Simulation summary

At the GGA-PBEsol level, the (110) surface plane of Al2CoNi2Pt (P4mm) (8.0 Å thin film) shows a DOS within ~0.2 eV of EF of 0.784 states/eV per atom, a spin polarisation in the vicinity of the Fermi level of -29.46 % and a maximum spin magnetic moment on a single atom of 1.293 Bohr magnetons. At the N12 level, the (11-20) surface plane of GeO6PbTe (P312) (7.7 Å thin film) shows a conduction band minimum below the vacuum level of 4.53 eV. At the r2SCAN meta-GGA level, a (110) film of Ti2TaIr (about 9 Å thick) shows a work function Φ of 4.32 eV. At the r2SCAN meta-GGA level, the (100) surface plane of BPdPt2 (Cmcm) (6.7 Å thin film) shows a theoretical bandgap energy of 0.00 eV.